DFT-r2SCAN gives Zn<sub>3</sub>Nb<sub>2</sub>Y<sub>4</sub>C<sub>3</sub> (space group C2/c, monoclinic) an atomic volume of 18.2 Å^3/atom.